compound, symmetry, method, result
Nb2K2Si3O12, P213, r2SCAN meta-GGA, high-frequency relative permittivity 3.39; min. optical phonon freq. 43 cm-1; frequency of the highest optical mode at the Γ point (LO–TO splitting included) 1130 cm-1; negative-permittivity bandwidth in the 770–1250 cm⁻¹ range 195 cm-1
TlLaSnTe3, Imm2, r2SCAN meta-GGA, high-frequency relative permittivity 13.69
Sc2H3P3O9, P63/m, r2SCAN meta-GGA, high-frequency relative permittivity 2.61; min. optical phonon freq. 76 cm-1; frequency of the highest optical mode at the Γ point (LO–TO splitting included) 2507 cm-1; refractive index for light polarised along the slowest principal axis 1.65; largest principal value of Z*(Sc) 4.28 e
VHgO3, P-1, r2SCAN meta-GGA, high-frequency relative permittivity 5.63
MgCuCsS2, I-4m2, r2SCAN meta-GGA, high-frequency relative permittivity 4.57
ThCdSe3, Cmcm, r2SCAN meta-GGA, high-frequency relative permittivity 8.89; frequency of the softest optical mode at the Brillouin-zone center 14 cm-1; maximum vibrational wavenumber 235 cm-1
spinel CdLu2Se4, -, r2SCAN meta-GGA, high-frequency relative permittivity 6.53
TaC2O4, Cm, r2SCAN meta-GGA, high-frequency relative permittivity 3.91
CaTiSiO5, C2/c, r2SCAN meta-GGA, high-frequency relative permittivity 4.11; frequency of the softest optical mode at the Brillouin-zone center 81 cm-1; frequency of the highest optical mode at the Γ point (LO–TO splitting included) 1009 cm-1; average polar-mode frequency ⟨ω⟩ 91 cm-1
CsWO2F3, Ima2, r2SCAN meta-GGA, high-frequency relative permittivity 2.46; frequency of the softest optical mode at the Brillouin-zone center 36 cm-1; frequency of the highest optical mode at the Γ point (LO–TO splitting included) 1016 cm-1
Tl2CdThSe4, P2/m, r2SCAN meta-GGA, high-frequency relative permittivity 8.23; frequency of the softest optical mode at the Brillouin-zone center 22 cm-1; maximum vibrational wavenumber 195 cm-1
chalcopyrite InLiTe2, -, r2SCAN meta-GGA, high-frequency relative permittivity 6.45